When SnCl4 adsorbed on amorphous Si3N4 with 4.3 NH2 and 4.3 NH per nm² (1.16 nm² cell, gas at 10 Pa) is calculated with transition-state theory on rev-vdW-DF2//r2SCAN+rVV10 (remark: not checked against measurements; one patch of a glass that a learned potential made; the slab has a lower form), the log10 of the equilibrium fractional coverage by the intact molecule, ignoring reactions (250 °C) is -1.6.
When Zr-substituted perovskite SrTiO3 (1 Zr on Ti sites per 4 formula units) (P1 phase under (111) epitaxial strain of 0%, referred to pseudocubic axes a ≤ b ≤ c) is calculated with LDA (remark: not checked against measurements; for one orientation of the dopants), the lattice constant a is 3.893 Å, the lattice constant b is 3.896 Å, the lattice constant c is 3.940 Å, the volume per formula unit is 59.75 Å³, the mean bond angle at the anions that join octahedra is 165.6 degrees and the largest deviation of a cell angle from 90° is 0.4 degrees.
We ran r2SCAN-D4/SMD//B3LYP-D4 on SiGe cluster model SiH(GeH3)2-H undergoing Si-H oxidation by H2O2 in water (3 more waters included explicitly, 1 mol dm⁻³ etchant, oxidation proceeds stepwise) (remark: this method missed its lab check) and found that its Gibbs energy barrier at 25 °C (largest rise from the reactants or any minimum reached first) is 100.6 kJ/mol and its log10 of the Eyring rate per bond in s⁻¹ (25 °C, 1 mol/L of etchant) is -4.8.
When an In atom (bonded to 5 O; to 6 O without the defect; 2.42 Å from the defect) at an O vacancy (charge 0; the missing O was bonded to 2 In and 1 Zn; nearest metals Zn at 1.7 Å, In at 1.9 Å, In at 2.4 Å, Zn at 2.9 Å and Zn at 3.1 Å) in a-InGaZnO4 model prepared by cooling at 270 K/ps is calculated with LAK on r2SCAN geometries (remark: such values missed their lab check, which had only other elements; a learned potential made the glass; the sign means little, as η is near 1), the quadrupole coupling C_Q of ¹¹⁵In is -119 MHz.
When the reaction aniline → NHPh* + H* (by N-H scission) on hydroxylated wurtzite ZnO(0001) (5.6 bridging OH/nm²) (supercell area of 1.08 nm²) is calculated with optB88-vdW//r2SCAN+rVV10 (remark: r2SCAN+rVV10 missed its lab check on barriers; the polar slab has an unscreened field), the transition-state energy (relative to the separated reactants) is -1.17 eV.
We ran optB88-vdW//rev-vdW-DF2 on orthorhombic molybdenum hexafluoride (remark: not checked against measurements; has imaginary modes) and found that its harmonic free energy of formation at 200 °C (from solid Mo and F2 gas at 1 bar) is -2.330 eV/atom, its harmonic free energy of formation at 300 °C (from solid Mo and F2 gas at 1 bar) is -2.269 eV/atom and its harmonic free energy of formation at 400 °C (from solid Mo and F2 gas at 1 bar) is -2.208 eV/atom.
When an N atom (bonded to 2 H and C, and to Si of the surface) of intact adsorbed tBuNH2 on bare (100)-oriented silicon surface with asymmetric dimers in a primitive (2×2) pattern (θ = 0.85 nm⁻²) is calculated with HSE06 ΔSCF on r2SCAN+rVV10 geometries (remark: not checked against measurements), the core-level N 1s binding-energy shift (relative to N bonded to 2 H and C in gaseous tBuNH2) is 1.49 eV.
When CH2CCHC* on Ru(10-15) is calculated with rev-vdW-DF2, the shortest bond from adsorbate C to surface Ru is 1.99 Å, the longest C-C bond length within the adsorbate is 1.44 Å and the longest C-H bond length within the adsorbate is 1.10 Å.
When the reaction Si-O + H2O → Si-OH + H-O of one molecule with one Si-O bond in vitreous Si2N2O (attack on Si bonded to 3 O and 1 N, cleaving one 1.63 Å bond to O that bridges 2 Si at 122°, site chosen for low TS energy) is calculated with PBE0-D3(BJ) on r2SCAN+rVV10 geometries (remark: barely checked against measurements; a learned potential made the glass; probably about 0.2 eV too low, to judge by coupled cluster on molecules; the attacked bond doesn't fully break), the transition-state energy (relative to the free gas and the empty glass) is 0.11 eV and the activation barrier (from the molecule's lowest state beside the bond) is 0.69 eV.
When MeSO3H adsorbed on hydroxylated monoclinic HfO2(-111), with 2.3 terminal OH and 2.3 bridging OH per nm² (coverage 0.76 per nm², intact) is calculated with ωB97M-V//r2SCAN+rVV10 (remark: not checked against measurements; at best metastable, as a reacted form is lower in r2SCAN+rVV10), the adsorption energy (negative if bound) is -1.63 eV.
We ran r2SCAN on P diffusing interstitially in sphalerite (zinc sulfide) (path: the lowest for long-range travel, charge -1) (remark: a rival form or path lies close; not checked against measurements) and found that its migration barrier at a hydrostatic volume change of -1.5% is 0.825 eV, its migration barrier at a hydrostatic volume change of +1.5% is 0.818 eV, its migration barrier at -2% biaxial strain in the (001) plane in the most favourable orientation is 0.769 eV, its migration barrier at +2% biaxial strain in the (001) plane in the most favourable orientation is 0.740 eV, its migration barrier at -1% strain under uniaxial stress along [110] in the most favourable orientation is 0.813 eV and its migration barrier at +1% strain under uniaxial stress along [110] in the most favourable orientation is 0.857 eV.
We ran HSE06 on wz-AlN:Zn,Ti with 8.33% Zn and 8.33% Ti as percentages of all cation sites (stress-free, Al40Zn4Ti4N48 SQS supercell, one configuration) (remark: the same calculation in r2SCAN+rVV10 missed its lab check) and found that its electromechanical coupling kt² is 8.5 %.
We ran r2SCAN+rVV10 on monoclinic (P21/c) HfO2 with La on 12.5% of the cation sites and Nb on 12.5% of the cation sites (stress-free, one quasi-random Hf24La4Nb4O64 cell) and found that its mean Bader charge of La is 2.13 e, its mean Bader charge of Hf is 2.72 e, its mean Bader charge of Nb is 2.86 e and its mean Bader charge of O is -1.33 e.
When a perovskite superlattice with SrTiO3 and LaScO3 layered parallel to the (111) plane (alternating 3 and 1 cation planes, zero stress) is calculated with HSE06 on r2SCAN+rVV10 geometries (remark: not checked against measurements), the energy relative to 0.75 perovskite SrTiO3 + 0.25 perovskite LaScO3 is 25.3 meV per formula unit.
We ran HSE06 on vanadium substituting for Si in low quartz (silica) (ground-state configuration in each charge state) (remark: the supercell may bias an open shell's anisotropy; not checked against measurements) and found that its slope of the formation energy with tensile biaxial strain in the (001) plane (charge 0) is -51 meV/%, its slope of the formation energy with tensile strain under uniaxial stress along [100] (charge 0, minimum over orientations) is -35 meV/% and its slope of the formation energy with tensile strain under uniaxial stress along [100] (charge 0, maximum over orientations) is -3 meV/%.
When an O atom (bonded to 2 In and 1 Ga; 3.68 Å from the defect) at an O vacancy (charge 0; the missing O was bonded to 1 In and 2 Ga; nearest metals Ga at 1.4 Å, Ga at 2.0 Å, In at 2.1 Å, Ga at 3.4 Å and Ga at 3.4 Å) in a-In-Ga-O (cation ratio In:Ga = 1:2) is calculated with r2SCAN (remark: not checked against measurements; a learned potential made the glass; with the core hole its sign may differ), the initial-state O 1s binding-energy shift (relative to its element's mean in the defect-free film) is 0.18 eV and the initial-state O 1s binding-energy shift (relative to the same atom without the defect) is -0.11 eV.
When the gas-phase abstraction Rh(Me-amd)(CO)2 + H → Rh(CH3NC(CH3)NCH2)(CO)2 + H2 (Me-amd: N,N'-dimethylacetamidinate) is calculated with ωB97X-D3(BJ), the reaction entropy at 298 K and 1 bar is 3.8 J/(mol K) and the zero-point contribution to the reaction enthalpy is -6.1 kJ/mol.
When the reaction SiHN(C(CH3)(NCH(CH3)2))(CH(CH3)2)* → SiN(C(CH3)(NCH(CH3)2))(CH(CH3)2)* + H* on Co/Si-terminated CoSi(100) is calculated with rev-vdW-DF2, the Si-H distance in the transition state (breaking bond) is 2.40 Å, the magnitude of the transition state's imaginary frequency (rigid slab) is 226 cm-1, the net Bader charge on the adsorbate in the transition state is 0.26 e and the zero-point correction to the forward barrier is -0.03 eV.
We ran transition-state theory on r2SCAN+rVV10 on the reaction Mo(C6H6)2 → C12H11Mo* + H* (by C-H scission, on the surface's metal atoms) at a full inhibitor layer of aniline (bound by aniline → C6H6N* + ½ H2; 4.5 per nm²), less one molecule per cell, on clean TiN(100) surface (1.78 nm² slab cell, gas phase at 10 Pa) (remark: not checked against measurements; a structure isn't fully relaxed; other bonds change too; with estimated vibrations) and found that its log10 of the reaction probability per collision (250 °C) is -6.5.
We ran ωB97X-D3(BJ) on the gas-phase oxidative-addition pathway from RhCl3 + HCl to RhHCl4 (remark: a species has a lower, rearranged form) and found that its Cl-H distance (broken bond, in the product) is 2.82 Å, its Cl-H Mayer bond order (broken bond, in the product) is 0.00, its Rh-Cl distance (new bond in the product) is 2.34 Å, its Rh-Cl Mayer bond order (new bond in the product) is 0.61, its Rh-H distance (new bond in the product) is 1.48 Å and its Rh-H Mayer bond order (new bond in the product) is 0.92.
We ran RPBE on diffusion of the Ru vacancy along the Σ9 (221)[1-10] symmetric tilt grain boundary in CsCl-type RuAl (remark: not checked against measurements) and found that its migration barrier (along [1-10]) is 1.58 eV, its migration barrier (along [11-4]) is 2.53 eV, its migration barrier in the easiest direction minus the bulk's is -0.38 eV and its migration barrier in the easiest direction minus the bulk's, plus the segregation energy is -1.14 eV.
We ran PBE0-D3(BJ)//ωB97X-D3(BJ) on the gas-phase dissociative ionization e⁻ + V(OMe)2 → V(OMe) + OCH3⁺ (rearranged) + 2 e⁻ (remark: not checked against measurements) and found that its thermochemical threshold energy at 0 K is 11.97 eV.
We ran harmonic transition-state theory on r2SCAN+rVV10//rev-vdW-DF2 on N–O bond cleavage in adsorbed NO, leaving N* and O*, on Al3Ti(110) with Al termination (remark: the same calculation in rev-vdW-DF2 missed its lab check on barriers) and found that its log10 of the forward rate constant in s⁻¹ (200 °C) is 12.0, its log10 of the forward rate constant in s⁻¹ (300 °C) is 12.3, its log10 of the forward rate constant in s⁻¹ (400 °C) is 12.4 and its log10 of the backward rate constant in s⁻¹ (300 °C, per site at unit coverages) is -20.2.
When gaseous WCl2(NH2) (name: amidodichlorotungsten) is calculated with PBE0-D3(BJ)//ωB97X-D3(BJ) (remark: the doublet is spin-contaminated, so the true gap may differ much), the electronic energy of the doublet relative to the quartet is 0.51 eV.